Calculations on hafnium iron nickel silicide (HfFeNiSi2) (#119) with HSE06 yield a computed electronic band gap of 0.00 eV.
Calculations on intermetallic CaScTaPt2 (#119) with GGA-PBEsol yield an intrinsic resistivity at 300 K of 30.0 micro-ohm cm.
Calculations on ordered Sr0.5Ca0.5O (#141) with G0W0+BSE yield a n at 589 nm including e–h interaction of 1.905.
Calculations on scandium aluminum indium oxide (Sc4AlIn3O12) (#2) with GGA-PBEsol yield a volume of 11.2 Å^3/atom.